DFT results

ZnO (F-43m)
functional: the study of doping limits (r2SCAN, against HSE06's band edges)
EF − EV at the p-type doping limit: -0.01 eV
n-type doping limit below the conduction band minimum: -2.05 eV

CuLuCaS3 (Pnma)
functional: HSE06
theoretical band gap Eg: 2.27 eV

W9C10 (P-6), nonmagnetic calculation
functional: r2SCAN
crystallographic density Dx: 15.07 g/cm^3
atomisation energy per atom: 7.85 eV/atom
electronic DOS g(EF): 0.199 per eV per atom

K5CsB12O20Br2 (Pm), (001) face
functional: r2SCAN
remark: may be polar
surface energy: 0.56 J m⁻²

SiBrCl (Cmcm), (120) face
functional: r2SCAN+rVV10
surface energy: 0.04 J m⁻²

CuCo7As16O48 (C2/m)
functional: r2SCAN+U
enthalpy of formation: -1.42 eV/atom

CuY2ErO6 (P1)
functional: r2SCAN
incompressibility: 155 GPa

Cs2MgHg2S4 (Ibam)
functional: HSE06
theoretical band gap Eg: 3.45 eV

Mg2CaSe3 (P-3m1)
functional: r2SCAN+rVV10
G-modulus: 41 GPa
modulus of elasticity in tension: 102 GPa

LiMg3InTe5 (P1)
functional: HSE06
theoretical band gap Eg: 2.71 eV

Co2Nd2KSi2 (I4/mmm)
functional: r2SCAN+rVV10
remark: 4f moments left out; the magnetic order is undecided
magnetization M: 0.16 μ_B/atom

Ru2Si3 (Pbcn)
functional: r2SCAN+rVV10
enthalpy of formation: -0.63 eV/atom

pyrochlore gadolinium hafnate, (211) face
functional: band alignment (HSE06, as a correction to r2SCAN)
remark: a learned potential puts a cut that couldn't be used 0.49 J/m² lower
E_CBM − E_CBM(GaAs) at the HSE06 level: 2.31 eV
HSE06 hole injection barrier from GaAs: 1.33 eV
lower of the electron and hole barriers from GaAs (HSE06, most stable facet): 1.33 eV

V3PdZn4Mg24O32 (Immm)
functional: r2SCAN+U
mean atomic volume: 9.6 Å3/atom

selenium dioxide (P4_12_12)
functional: G0W0 with spin-orbit coupling
theoretical band gap Eg: 4.32 eV

Hf2O2SeS (P2_1), substitutional nitrogen on the oxygen site (N_O)
functional: r2SCAN, against HSE06's band edges
acceptor charge transition level referenced to the VBM: 0.71 eV
deepest defect level measured from the nearest band edge: 0.71 eV
E_peak of the acceptor emission: 2.41 eV
classical capture barrier: 2.81 eV

V2Ti3MgSi2O16 (P-4)
functional: HSE06
theoretical band gap Eg: 4.49 eV

Ba3Ni17Ga10 (R-3m)
functional: r2SCAN
magnetization M: 0.00 μ_B/atom

Co2MoO7Te (R3)
functional: r2SCAN+U+rVV10
enthalpy of formation: -1.48 eV/atom

Ti3AlNdPb2SrO12 (C2/c)
functional: r2SCAN
remark: 4f levels left out
theoretical band gap Eg: 1.94 eV

MgBa2Te3 (Pnma), (001) face
functional: r2SCAN+rVV10
remark: from the mean of two faces 0.8 eV apart
IE (semilocal DFT): 4.84 eV
EA (semi-local DFT): 2.97 eV

CsRbSH2Se (Pm)
functional: evGW0
theoretical band gap Eg: 5.66 eV

Os3As2S4 (P2_1/c)
functional: r2SCAN
magnetization M: 0.00 μ_B/atom

PtCa2Si3 (Fmmm), (110) face
functional: r2SCAN
workfunction: 3.85 eV